First-principles data

Q: What does HSE06 give for Sc3AlN4 in Pm-3m (at 2 GPa)?
A: The mean atomic volume is 10.6 Å^3/atom.

Task: estimate the PBEsol+SOC result for VWRhPt in Pmmm (+3% shear strain between [100] and [001]).
Answer: density of states N(E) averaged over approximately E_F ± 0.2 eV 0.576 states/eV per atom and average electron speed at the Fermi level 5.430 10⁵ m/s

Q: What does PBEsol+DMFT give for FeGaGe in F-43m?
A: The max. long-lived d moment (PM state) is 0.644 μ_B, the maximum instantaneous local moment of a d shell is 1.798 μ_B and the mass enhancement m*/m is 1.651.

Task: estimate the HISS result for MgTeO4 in I-4 (on the lattice of MgSeO4).
Answer: theoretical energy gap 6.33 eV